With r2SCAN, we obtain for Ba2FeO6Pb in Fm-3m (at 12 GPa) (remark: not the ground state) a density of electronic states g(E) within roughly 0.2 eV on either side of the Fermi level of 0.115 states/eV per atom, a spin polarization near E_F of 78.83 % and a highest spin moment of any atom of 3.259 μ_B. Calculations on BaS5Sr4 in I4/mmm with PBEsol yield an orientationally averaged effective hole mass (harmonic average) of 0.511 m0, a G_VRH of 32.00 GPa, a Young's modulus (Voigt–Reuss–Hill average) of 79.50 GPa, a c11 of 91.37 GPa and a c12 of 44.41 GPa. With r2SCAN+D3(BJ), we obtain for CTe2 in P42/mnm a conduction-band effective mass of 0.65 m0. With PBEsol, we obtain for CsF6Mn in R-3m a formation energy of -2.35 eV per atom. Calculations on MnPd2 in Cmcm (constrained to the MnFe2 lattice) with PBEsol yield a net spin moment of 0.45 μ_B/atom. Calculations on Co4GeHfZn2 in P4/mmm (constrained to the HfRu4Zn2Ge lattice) with r2SCAN yield a mean NN distance of 2.605 angstrom and a Co-site bond length averaged over the 14 nearest neighbours of 2.821 angstrom. With MS0, we obtain for MgSc2GeO6 in R3 a conduction-band effective mass of 0.74 m0. With r2SCAN, we obtain for LaO8RuSr3Zn in Amm2 (biaxially strained by -1.6% in the (100) plane) a cell length a of 5.651 angstrom, a lattice parameter b of 5.459 angstrom, a unit-cell edge length c of 12.39 angstrom, a crystal density of 6.049 g cm⁻³, a mean NN distance of 2.094 angstrom and a minimum first-shell coordination distance d_min of O of 1.917 angstrom. With RPA@PBEsol, we obtain for Y2TiCoSi2 in P-4m2 (remark: doubtful: it includes the strain energy of another functional's geometry) a formation energy of -0.67 eV per atom. With LDA, we obtain for ClGeH3 in Cmc21 ((001)-plane biaxial strain: +2%, cell clamped out of plane) a conduction-band effective mass of 0.57 m0. Calculations on Pd3CoPtNi5 in Pm (+1.5% biaxial strain in the (001) plane) with SevenNet-l3i5 (machine-learned potential) yield an average volume per atom of 13.0 Å^3/atom. Calculations on Ag2MgSe4Zr in I-4 (biaxially strained by +3.6% in the (001) plane) with CHGNet 0.3.0+D3(BJ) (machine-learned potential) yield an average volume per atom of 27.1 Å^3/atom. With HSE06, we obtain for GePb4Si7 in P3m1 (at 2 GPa) a theoretical band-gap energy of 0.00 eV. Calculations on Fe2Na6O5 in Cm with HSE06 yield a net spin moment of 0.00 μ_B/atom. With HSE06, we obtain for Al2O6PbZr in Amm2 a formation energy of -2.78 eV per atom. Calculations on C2H6Cd in P21/c with HSE06+D3(BJ) yield a theoretical minimum vertical band gap of 5.034 eV.